First-principles data

| Compound | Symmetry | Theory | Result |
|---|---|---|---|
| SrPd | P6$_3$/mmc | r²SCAN | nearest-neighbour Pd–Pd distance 2.75 angstrom; shortest Sr–Pd distance 3.12 angstrom |
| FrZnI$_3$ | Cmc2$_1$ | r2SCAN+rVV10 | Zn 3d PDOS per atom integrated over occupied states 10; centre of gravity of the occupied Zn 3d states with respect to the top of the valence band -6.02 eV; I 5p PDOS per atom integrated over occupied states 5.6; centre of gravity of the occupied I 5p states with respect to the top of the valence band -1.21 eV |
| CaAgAl$_3$ | Cmcm | r²SCAN | real part ε$_1$ of the complex permittivity for 633 nm light 1.2; ε$_2$ at 633 nm 22 |
| InTa$_3$O$_9$ | Pnma | HSE06 | calculated E$_{gap}$ 3.8 eV |